When double perovskite barium nickel tungstate is calculated with r²SCAN+rVV10, the shear elastic modulus is 80 GPa and the tensile modulus is 205 GPa.